Calculated properties

Task: estimate the HSE06 on r2SCAN geometries result for an O atom (bonded to 2 Ga and 1 Zn; 3.90 Å from the defect) at interstitial H (charge -1; as H on metal; nearest metals Zn at 1.6 Å, In at 2.1 Å, Zn at 2.1 Å, Ga at 3.0 Å and In at 3.2 Å) in underdense amorphous InGaZnO₄ of density 4.75 g/cm³ (remark: such values missed their lab check; a learned potential made the glass; usually not the lowest form at this charge).
Answer: ¹⁷O quadrupole coupling constant (C_Q) 5.03 MHz